Calculated properties

zinc-doped tetragonal Hf0.5Zr0.5O2 (space group P42/nmc) with Zn on 6.25% of its cation sites and compensating vacancies on 3.12% of its O sites, 0 GPa, Hf15Zr15Zn2O62 quasirandom supercell, single configuration
functional: DFT-LDA
remark: the same calculation in r2SCAN+rVV10 missed its lab check
mean static permittivity (at fixed strain): 36.6
lowest principal static permittivity (at fixed strain): 21.5
middle principal static permittivity (at fixed strain): 39.9
highest principal static permittivity (at fixed strain): 48.4

monoclinic (P21/c) ZrO2 with uncompensated vacancies on 3.12% of the O sites, clamped to the polar phase's (001) plane at 0% biaxial strain, in its own lowest orientation, Zr32O62 cell
functional: r2SCAN meta-GGA
remark: not checked against measurements
mean static permittivity (at fixed strain): 20.6
static permittivity normal to the film (at fixed strain, with its long axis along the film's normal and its twofold axis in the film's plane): 16.9
mean optical permittivity: 5.49
lowest principal static permittivity (at fixed strain): 16.6
middle principal static permittivity (at fixed strain): 22.2
highest principal static permittivity (at fixed strain): 22.9

beryllium-doped tetragonal ZrO2 (space group P42/nmc) with Be on 6.25% of its cation sites and compensating vacancies on 3.12% of its O sites, 0 GPa, Zr30Be2O62 quasirandom supercell, single configuration
functional: DFT (PBEsol)
remark: the same calculation in r2SCAN+rVV10 missed its lab check
mean static permittivity (at fixed strain): 40.6
lowest principal static permittivity (at fixed strain): 21.7
middle principal static permittivity (at fixed strain): 41.1
highest principal static permittivity (at fixed strain): 59.1

Hf0.5Zr0.5O2 in the tetragonal P42/nmc phase with 6.25% germanium substitution on the cation sublattice, film constrained in plane to the (111) net of the polar phase, biaxially strained by +1%, own lowest-energy orientation, alloy modeled by one Hf15Zr15Ge2O64 SQS
functional: DFT-LDA
remark: the same calculation in r2SCAN+rVV10 missed its lab check
mean static permittivity (at fixed strain): 42.5
static permittivity normal to the film (at fixed strain, with its fourfold axis at about 55° to the film's normal): 31.5
lowest principal static permittivity (at fixed strain): 20.1
middle principal static permittivity (at fixed strain): 39.9
highest principal static permittivity (at fixed strain): 67.4

anatase TiO2:Si (3 Si_Ti per 8 f.u.), one quasirandom arrangement, sp. gr. P2, ideal anatase axes labeled so that a ≤ b, monodomain at T = 0 K, cell parameters fixed at zero-stress values
functional: DFT (PBEsol)
remark: the same calculation in r2SCAN+rVV10 missed its lab check
mean static permittivity: 26.1
static permittivity along a: 27.8
static permittivity along b: 27.8
static permittivity along c: 22.7

perovskite SrTiO3, (110) film clamped to the lattice of SrVO3, space group Imm2, pseudocubic axes a ≤ b, single domain at 0 K and fixed strain
functional: r2SCAN+rVV10 with PBEsol's Born charges and ε∞
remark: this method missed its lab check; a very soft mode makes the permittivity uncertain normal to the film; functionals disagree over twofold along one direction; functionals disagree on whether it's polar; the cell is polar, so this may be a frozen ferroelectric's response; omits the quantum motion that keeps real SrTiO3 non-polar
mean static permittivity: 610
static permittivity normal to the film: 1250
static permittivity along a: 850
static permittivity along b: 860
static permittivity along c: 115

tetragonal (P42/nmc) ZrO2 with Sr on 3.12% of the cation sites and compensating vacancies on 1.56% of the O sites, clamped to the polar phase's (001) plane at -3% biaxial strain, in its own lowest orientation, one quasi-random Zr31SrO63 cell
functional: DFT (PBEsol)
remark: the same calculation in r2SCAN+rVV10 missed its lab check
mean static permittivity (at fixed strain): 41.8
static permittivity normal to the film (at fixed strain, with its fourfold axis along the film's normal): 21.3
lowest principal static permittivity (at fixed strain): 21.3
middle principal static permittivity (at fixed strain): 46.6
highest principal static permittivity (at fixed strain): 57.4

erbium-doped tetragonal Hf0.5Zr0.5O2 (space group P42/nmc) with Er on 18.8% of its cation sites and compensating vacancies on 4.69% of its O sites, 0 GPa, Hf13Zr13Er6O61 quasirandom supercell, single configuration
functional: HSE06 hybrid DFT
remark: the same calculation in r2SCAN+rVV10 missed its lab check; the tetragonal cell is distorted, and is tetragonal only on average; nearer to cubic than to tetragonal
mean static permittivity (at fixed strain): 29.2
lowest principal static permittivity (at fixed strain): 25.3
middle principal static permittivity (at fixed strain): 26.1
highest principal static permittivity (at fixed strain): 36.1

ZrO2 with the monoclinic P21/c structure and 6.25% cationic substitution by Si, film constrained in plane to the (001) net of the polar phase, biaxially strained by 0%, own lowest-energy orientation, alloy modeled by one Zr30Si2O64 SQS
functional: r2SCAN+rVV10
remark: not checked against measurements
mean static permittivity (at fixed strain): 19.3
static permittivity normal to the film (at fixed strain, with its long axis along the film's normal and its twofold axis in the film's plane): 17.1
mean optical permittivity: 4.74
lowest principal static permittivity (at fixed strain): 16.7
middle principal static permittivity (at fixed strain): 18.6
highest principal static permittivity (at fixed strain): 22.5

P42/nmc-phase Hf0.5Zr0.5O2 with 6.25% Y and 6.25% Sc cation substitution, compensated by vacancies on 3.12% of the O sites, 0 GPa, Hf14Zr14Y2Sc2O62 quasirandom supercell, single configuration
functional: r2SCAN meta-GGA
remark: the same calculation in r2SCAN+rVV10 missed its lab check; the tetragonal cell is distorted, and is tetragonal only on average
mean static permittivity (at fixed strain): 35.5
lowest principal static permittivity (at fixed strain): 21.7
middle principal static permittivity (at fixed strain): 37.3
highest principal static permittivity (at fixed strain): 47.5

perovskite CaTiO3:Si (1 Si_Ti per 8 f.u.), fully relaxed, space group P-1, pseudocubic a ≤ b ≤ c, single-domain response at constant strain, 0 K
functional: DFT (PBEsol)
remark: the same calculation in r2SCAN+rVV10 missed its lab check; functionals disagree over twofold along one direction; r2SCAN+rVV10 overestimates undoped CaTiO3's permittivity
mean static permittivity: 242
static permittivity along a: 198
static permittivity along b: 232
static permittivity along c: 298

orthorhombic Pca2₁ HfO2 with Zr on 50% of cation sites, the dopants ordered in consecutive neighbouring cation planes perpendicular to the polar phase's a axis, supercell of Hf16Zr16O64, σ_ij = 0 for all components
functional: DFT-LDA
mean static permittivity (at fixed strain): 22.7
static permittivity along the long axis a (at fixed strain): 20.1
static permittivity along b (at fixed strain): 25.1
static permittivity along the polar axis c (at fixed strain): 23.1

lead-doped tetragonal Hf0.5Zr0.5O2 (space group P42/nmc) with Pb on 3.12% of its cation sites and compensating vacancies on 1.56% of its O sites, 0 GPa, Zr16Hf15PbO63 quasirandom supercell, single configuration
functional: HSE06 hybrid DFT
remark: the same calculation in r2SCAN+rVV10 missed its lab check; the tetragonal cell is distorted, and is tetragonal only on average; the cell is held, and may deform if free; linear only in small fields; functionals disagree widely
mean static permittivity (at fixed strain): 35.9
lowest principal static permittivity (at fixed strain): 20.3
middle principal static permittivity (at fixed strain): 38.9
highest principal static permittivity (at fixed strain): 48.6

Hf0.75Zr0.25O2:Ba (Pca2₁, 3.12% cation-site substitution, 1.56% of O sites vacant for charge balance), 0 GPa, Hf23Zr8BaO63 quasirandom supercell, single configuration
functional: r2SCAN+rVV10
mean static permittivity (at fixed strain): 22.2
static permittivity along the long axis a (at fixed strain): 19.9
static permittivity along b (at fixed strain): 23.2
static permittivity along the polar axis c (at fixed strain): 23.4

TiO2:Bi (rutile, 2 Bi_Ti + 1 V_O in 8 f.u.), lowest-energy configuration found, relaxed at zero stress, space group Cm, ideal rutile axes a ≤ b, single domain, clamped, 0 K
functional: r2SCAN+rVV10 with PBEsol's Born charges and ε∞
remark: this method missed its lab check; the cell is polar, so this may be a frozen ferroelectric's response; undoped rutile TiO2 comes out much too soft
mean static permittivity: 34.7
static permittivity along a: 32.1
static permittivity along b: 32.1
static permittivity along c: 39.9

Pca2₁ Hf0.5Zr0.5O2 with Ge on 3.12% and Ti on 3.12% of the cation sites, 0 GPa, Hf15Zr15GeTiO64 quasirandom supercell, single configuration
functional: DFT-LDA
mean static permittivity (at fixed strain): 24.4
static permittivity along the long axis a (at fixed strain): 20.8
static permittivity along b (at fixed strain): 26.9
static permittivity along the polar axis c (at fixed strain): 25.3

perovskite BaZrO3, (001) film at -2% biaxial strain, space group I4/mcm, pseudocubic axes a ≤ b, single domain at 0 K and fixed strain
functional: DFT (PBEsol)
remark: not checked against measurements
mean static permittivity: 44.5
static permittivity normal to the film: 61.3
static permittivity along a: 36.2
static permittivity along b: 36.2
static permittivity along c: 61.3

ZrO2:Be (Pca2₁, 3.12% cation-site substitution, 1.56% of O sites vacant for charge balance), (111)-oriented film at 0% biaxial strain, single Zr31BeO63 special quasirandom structure
functional: DFT-LDA
remark: not checked against measurements
mean static permittivity (at fixed strain): 28.1
static permittivity normal to the film (at fixed strain): 34.4
mean optical permittivity: 5.40
static permittivity along the long axis a (at fixed strain): 22.4
static permittivity along b (at fixed strain): 27.6
static permittivity along the polar axis c (at fixed strain): 34.2

HfO2 in the tetragonal P42/nmc phase with 12.5% cerium substitution on the cation sublattice, film constrained in plane to the (111) net of the polar phase, biaxially strained by -2%, own lowest-energy orientation, alloy modeled by one Hf28Ce4O64 SQS
functional: DFT-LDA
remark: the same calculation in r2SCAN+rVV10 missed its lab check; the tetragonal cell is distorted, and is tetragonal only on average
mean static permittivity (at fixed strain): 35.5
static permittivity normal to the film (at fixed strain, with its fourfold axis at about 55° to the film's normal): 36.1
lowest principal static permittivity (at fixed strain): 20.5
middle principal static permittivity (at fixed strain): 41.3
highest principal static permittivity (at fixed strain): 44.7

polar orthorhombic (Pca21) ZrO2 with Ce on 6.25% of the cation sites, (111)-oriented film at -1% biaxial strain, single Zr30Ce2O64 special quasirandom structure
functional: r2SCAN meta-GGA
remark: not checked against measurements
mean static permittivity (at fixed strain): 26.5
static permittivity normal to the film (at fixed strain): 27.3
mean optical permittivity: 5.17
static permittivity along the long axis a (at fixed strain): 22.3
static permittivity along b (at fixed strain): 28.1
static permittivity along the polar axis c (at fixed strain): 29.1

polar orthorhombic (Pca21) Hf0.5Zr0.5O2 with Gd on 6.25% of the cation sites and compensating vacancies on 1.56% of the O sites, (111) film at +2% biaxial strain, one quasi-random Hf15Zr15Gd2O63 cell
functional: DFT-LDA
remark: not checked against measurements
mean static permittivity (at fixed strain): 26.2
static permittivity normal to the film (at fixed strain): 25.3
mean optical permittivity: 5.25
static permittivity along the long axis a (at fixed strain): 21.6
static permittivity along b (at fixed strain): 27.5
static permittivity along the polar axis c (at fixed strain): 29.4

tetragonal (P42/nmc) Hf0.5Zr0.5O2 with Lu on 6.25% of the cation sites and compensating vacancies on 1.56% of the O sites, clamped to the polar phase's (001) plane at 0% biaxial strain, in its own lowest orientation, one quasi-random Hf15Zr15Lu2O63 cell
functional: DFT (PBEsol)
remark: the same calculation in r2SCAN+rVV10 missed its lab check; the tetragonal cell is distorted, and is tetragonal only on average
mean static permittivity (at fixed strain): 39.2
static permittivity normal to the film (at fixed strain, with its fourfold axis in the film's plane): 42.3
lowest principal static permittivity (at fixed strain): 21.8
middle principal static permittivity (at fixed strain): 39.2
highest principal static permittivity (at fixed strain): 56.5

monoclinic Hf0.75Zr0.25O2 (P21/c) with uncompensated O vacancies on 4.69% of O sites, 0 GPa, Hf24Zr8O61 quasirandom supercell, single configuration
functional: HSE06 hybrid DFT
remark: not checked against measurements
mean static permittivity (at fixed strain): 17.7
mean optical permittivity: 4.89
lowest principal static permittivity (at fixed strain): 14.8
middle principal static permittivity (at fixed strain): 18.1
highest principal static permittivity (at fixed strain): 20.1

tetragonal (P42/nmc) ZrO2 with Y on 3.12% of the cation sites and V on 3.12% of the cation sites, stress-free, one quasi-random Zr30YVO64 cell
functional: DFT (PBEsol)
remark: the same calculation in r2SCAN+rVV10 missed its lab check
mean static permittivity (at fixed strain): 43.7
lowest principal static permittivity (at fixed strain): 22.4
middle principal static permittivity (at fixed strain): 52.7
highest principal static permittivity (at fixed strain): 55.9

polar orthorhombic (Pca21) Hf0.5Zr0.5O2 with Y on 6.25% of the cation sites and compensating vacancies on 1.56% of the O sites, (111) film at -3% biaxial strain, one quasi-random Hf15Zr15Y2O63 cell
functional: DFT-LDA
remark: not checked against measurements
mean static permittivity (at fixed strain): 24.0
static permittivity normal to the film (at fixed strain): 23.7
mean optical permittivity: 5.26
static permittivity along the long axis a (at fixed strain): 19.3
static permittivity along b (at fixed strain): 23.6
static permittivity along the polar axis c (at fixed strain): 28.9

polar orthorhombic (Pca21) HfO2 with Al on 12.5% of the cation sites and compensating vacancies on 3.12% of the O sites, with the dopants filling adjacent cation planes in turn, normal to the polar phase's b axis, supercell of Hf28Al4O62, σ_ij = 0 for all components
functional: r2SCAN+rVV10
mean static permittivity (at fixed strain): 21.7
static permittivity along the long axis a (at fixed strain): 20.6
static permittivity along b (at fixed strain): 20.6
static permittivity along the polar axis c (at fixed strain): 24.0

polar orthorhombic (Pca21) ZrO2 with Ti on 6.25% of the cation sites, (001)-oriented film at +1% biaxial strain, single Zr30Ti2O64 special quasirandom structure
functional: DFT-LDA
remark: not checked against measurements
mean static permittivity (at fixed strain): 28.2
static permittivity normal to the film (at fixed strain): 29.5
mean optical permittivity: 5.63
static permittivity along the long axis a (at fixed strain): 23.5
static permittivity along b (at fixed strain): 31.7
static permittivity along the polar axis c (at fixed strain): 29.5

aluminum and cerium co-doped monoclinic Hf0.5Zr0.5O2 (P21/c) on 6.25% and 3.12% of cation sites respectively, with 1.56% of O sites vacant for charge compensation, 0 GPa, Zr15Hf14Al2CeO63 quasirandom supercell, single configuration
functional: HSE06 hybrid DFT
mean static permittivity (at fixed strain): 18.9
lowest principal static permittivity (at fixed strain): 16.4
middle principal static permittivity (at fixed strain): 20.0
highest principal static permittivity (at fixed strain): 20.3

rutile TiO2 with 2 La for Ti and 1 O vacancy in 8 formula units, lowest arrangement found, (110) film at +2% biaxial strain, space group P1, the ideal rutile cell's axes a ≤ b, single domain at 0 K and fixed strain
functional: DFT-LDA
remark: the same calculation in r2SCAN+rVV10 missed its lab check; the rutile cell is partly reconstructed; for one orientation of the dopants; undoped rutile TiO2 comes out much too soft
mean static permittivity: 26.2
static permittivity normal to the film: 13.5
static permittivity along a: 26.7
static permittivity along b: 27.8
static permittivity along c: 24.2

polar orthorhombic (Pca21) Hf0.5Zr0.5O2, (011) film at +1% biaxial strain, one quasi-random Hf16Zr16O64 cell
functional: r2SCAN+rVV10
remark: not checked against measurements
mean static permittivity (at fixed strain): 23.9
static permittivity normal to the film (at fixed strain): 25.0
mean optical permittivity: 4.89
static permittivity along the long axis a (at fixed strain): 20.8
static permittivity along b (at fixed strain): 25.7
static permittivity along the polar axis c (at fixed strain): 25.1

(Ga, H) co-doped anatase TiO2 (1 Ga_Ti + 1 H_i in 16 f.u.), most stable ordering identified (P1), optimized at zero stress, undistorted anatase axes labeled so that a ≤ b, single-domain state at 0 K and fixed strain
functional: r2SCAN+rVV10 with PBEsol's Born charges and ε∞
remark: this method missed its lab check
mean static permittivity: 44.5
static permittivity along a: 53.6
static permittivity along b: 54.2
static permittivity along c: 25.7

La,Ti-codoped polar orthorhombic (Pca2_1) ZrO2 with La on 12.5% and Ti on 6.25% of the cation sites and compensating vacancies on 3.12% of the O sites, 0 GPa, Zr26La4Ti2O62 quasirandom supercell, single configuration
functional: r2SCAN+rVV10
remark: the polar phase is strongly distorted; linear only in small fields
mean static permittivity (at fixed strain): 37.5
static permittivity along the long axis a (at fixed strain): 25.3
static permittivity along b (at fixed strain): 35.4
static permittivity along the polar axis c (at fixed strain): 51.8